In7P4As3 (R3m), R3m order with 43% unlike pairs by hybrid DFT (HSE06) -> theoretical density 5.098 g/cm³, mean nearest-neighbor separation 2.574 Å, unit-cell parameter a 4.232 Å, lattice constant c 72.60 Å
Y2Cu2S (P-6m2) by DFT (r2SCAN) -> theoretical density 5.470 g/cm³, mean nearest-neighbor separation 2.679 Å, unit-cell parameter a 3.975 Å, lattice constant c 7.475 Å, mean S-site bond distance (CN = 6) 2.935 Å
ZnLa2MnO6 (R-3) by DFT-PBEsol -> theoretical density 7.073 g/cm³, mean nearest-neighbor separation 2.008 Å, unit-cell parameter a 5.532 Å, lattice constant c 13.13 Å, mean Zn-site bond distance (CN = 6) 2.052 Å
Ti3Ru2Pt (P4/mmm) by DFT (r2SCAN) -> theoretical density 10.06 g/cm³, mean nearest-neighbor separation 2.666 Å, unit-cell parameter a 3.129 Å, lattice constant c 9.115 Å, mean Ti-site bond distance (CN = 14) 2.862 Å
Na2IrBr6 (Fm-3m) by DFT (r2SCAN) -> theoretical density 4.587 g/cm³, mean nearest-neighbor separation 2.716 Å, unit-cell parameter a 10.13 Å, mean Na-site bond distance (CN = 12) 3.582 Å
TiSiC2 (Pmm2) by r²SCAN+rVV10 -> theoretical density 3.693 g/cm³, mean nearest-neighbor separation 1.784 Å, unit-cell parameter a 2.574 Å, b-axis lattice constant 2.976 Å, lattice constant c 5.867 Å, mean Ti-site bond distance (CN = 4) 2.351 Å
Ga2B3NAs4 (R3m) by DFT (r2SCAN) -> theoretical density 5.144 g/cm³, mean nearest-neighbor separation 2.032 Å, unit-cell parameter a 3.531 Å, lattice constant c 43.54 Å, mean first-shell distance at the As site 2.197 Å
Ta2Cd (Fmmm) by DFT-PBEsol -> theoretical density 14.36 g/cm³, mean nearest-neighbor separation 2.818 Å, unit-cell parameter a 3.488 Å, b-axis lattice constant 4.473 Å, lattice constant c 14.06 Å, mean Cd-site bond distance (CN = 12) 3.035 Å
LaPdCuLi (R3m) by DFT (r2SCAN) -> theoretical density 6.516 g/cm³, mean nearest-neighbor separation 2.672 Å, unit-cell parameter a 4.342 Å, lattice constant c 14.79 Å, mean Li-site bond distance (CN = 6) 2.568 Å
SrMg2P2 (I4/mmm) by hybrid DFT (HSE06) -> theoretical density 2.921 g/cm³, mean nearest-neighbor separation 2.738 Å, unit-cell parameter a 4.147 Å, lattice constant c 13.10 Å, mean Sr-site bond distance (CN = 20) 3.748 Å
Cu2HgSiSSe3 (Cm) by DFT (r2SCAN) -> theoretical density 5.983 g/cm³, mean nearest-neighbor separation 2.302 Å, unit-cell parameter a 8.031 Å, b-axis lattice constant 8.056 Å, lattice constant c 6.670 Å, lattice parameter β (conventional cell) 126.5 degrees
Mn3Pt (P-4m2) by DFT-PBEsol -> theoretical density 11.86 g/cm³, mean nearest-neighbor separation 2.572 Å, unit-cell parameter a 3.660 Å, lattice constant c 3.762 Å, mean Pt-site bond distance (CN = 12) 2.613 Å
ScPtNiGe2 (I-4m2) by DFT-PBEsol -> theoretical density 9.260 g/cm³, mean nearest-neighbor separation 2.512 Å, unit-cell parameter a 3.930 Å, lattice constant c 10.31 Å, mean Pt-site bond distance (CN = 4) 2.412 Å
ZrNb9 (P4/mmm) by DFT (r2SCAN) -> theoretical density 8.338 g/cm³, mean nearest-neighbor separation 2.858 Å, unit-cell parameter a 3.320 Å, lattice constant c 16.75 Å, mean Zr-site bond distance (CN = 8) 3.015 Å
CrAs2 (P63/mmc) by DFT (r2SCAN) -> theoretical density 6.500 g/cm³, mean nearest-neighbor separation 2.404 Å, unit-cell parameter a 3.364 Å, lattice constant c 10.53 Å, mean first-shell distance at the As site 2.404 Å
Sc4CoAg2Ga (R-3m) by DFT (r2SCAN) -> theoretical density 5.922 g/cm³, mean nearest-neighbor separation 2.791 Å, unit-cell parameter a 4.713 Å, lattice constant c 22.92 Å, mean Ag-site bond distance (CN = 14) 3.074 Å
Ag2ZnSnS3Te (Cm), ordering with Cm symmetry, 50% of pairs unlike by DFT (r2SCAN) -> theoretical density 5.189 g/cm³, mean nearest-neighbor separation 2.452 Å, unit-cell parameter a 20.46 Å, b-axis lattice constant 7.906 Å, lattice constant c 7.421 Å, lattice parameter β (conventional cell) 93.80 degrees
BaMoS3 (Pm-3m) by DFT (r2SCAN) -> theoretical density 4.964 g/cm³, mean nearest-neighbor separation 2.596 Å, unit-cell parameter a 4.794 Å, mean S-site bond distance (CN = 2) 2.397 Å
MgZrZn (P4/nmm) by DFT (r2SCAN) -> theoretical density 5.134 g/cm³, mean nearest-neighbor separation 2.856 Å, unit-cell parameter a 3.121 Å, lattice constant c 12.01 Å, mean Zn-site bond distance (CN = 12) 2.959 Å
Mn3Al2B2 (Cmmm), antiferromagnetic order between adjacent (100) planes by DFT-PBEsol -> theoretical density 5.805 g/cm³, mean nearest-neighbor separation 2.108 Å
C10H4As2S2 (P21/c) by r²SCAN+D3(BJ) -> theoretical density 2.086 g/cm³, mean nearest-neighbor separation 1.322 Å, unit-cell parameter a 3.960 Å, b-axis lattice constant 9.585 Å, lattice constant c 14.18 Å, lattice parameter β (conventional cell) 90.80 degrees
alpha-N (Pa-3), uniaxially strained by -3.6% along [110] by rev-vdW-DF2 -> theoretical density 1.125 g/cm³, mean nearest-neighbor separation 1.111 Å, distance from nitrogen to the closest atom in its first coordination shell 1.111 Å, longest N–neighbour distance in the first coordination sphere 1.111 Å, average Poisson strain 1.506 %; vs experiment: unstrained N2 (cubic, Pa-3): density 1.03 g/cm³ (20 K)
ordered CdS0.25Se0.25Te0.5 (Cmmm) by DFT (r2SCAN) -> theoretical density 6.747 g/cm³, mean nearest-neighbor separation 2.904 Å, unit-cell parameter a 8.290 Å, b-axis lattice constant 11.70 Å, lattice constant c 4.139 Å, mean Cd-site bond distance (CN = 6) 2.928 Å
Ba2Au6Tl5Pb (Pm) by DFT (r2SCAN) -> theoretical density 11.97 g/cm³, mean nearest-neighbor separation 2.977 Å, unit-cell parameter a 8.236 Å, b-axis lattice constant 4.754 Å, lattice constant c 9.517 Å, lattice parameter β (conventional cell) 90.38 degrees
HgPbSeTe (R3m) by DFT-PBEsol -> theoretical density 7.080 g/cm³, mean nearest-neighbor separation 2.814 Å, unit-cell parameter a 4.399 Å, lattice constant c 25.79 Å, mean Pb-site bond distance (CN = 4) 3.086 Å
IrRu4Ag3 (P3m1) by DFT-PBEsol -> theoretical density 13.14 g/cm³, mean nearest-neighbor separation 2.653 Å, unit-cell parameter a 2.729 Å, lattice constant c 18.02 Å, mean Ru-site bond distance (CN = 12) 2.688 Å
RuFeCoGa (P-42m) by DFT-PBEsol -> theoretical density 9.743 g/cm³, mean nearest-neighbor separation 2.493 Å, unit-cell parameter a 5.799 Å, lattice constant c 5.790 Å
Ca2Hg6S5Se3 (P3m1) by DFT (r2SCAN) -> theoretical density 6.082 g/cm³, mean nearest-neighbor separation 2.626 Å, unit-cell parameter a 4.334 Å, lattice constant c 28.21 Å, mean Ca-site bond distance (CN = 4) 2.718 Å
MgScCuZn (P4/nmm) by DFT (r2SCAN) -> theoretical density 4.825 g/cm³, mean nearest-neighbor separation 2.784 Å
Al5SiTe4 (I4/m) by DFT (r2SCAN) -> theoretical density 4.788 g/cm³, mean nearest-neighbor separation 2.691 Å, unit-cell parameter a 9.101 Å, lattice constant c 5.639 Å, mean Al-site bond distance (CN = 6) 2.870 Å
Zr3TaC2 (C2/m) by DFT (r2SCAN) -> theoretical density 8.124 g/cm³, mean nearest-neighbor separation 2.214 Å, unit-cell parameter a 11.34 Å, b-axis lattice constant 6.590 Å, lattice constant c 5.537 Å, lattice parameter β (conventional cell) 108.9 degrees
K2ZrTaO6 (Fm-3m), +0.75% biaxial strain in the (001) plane by DFT (r2SCAN) -> theoretical density 5.364 g/cm³, mean nearest-neighbor separation 2.184 Å, distance from oxygen to the closest atom in its first coordination shell 1.984 Å, longest O–neighbour distance in the first coordination sphere 2.118 Å, relative change in the (001) interplanar spacing -0.280 %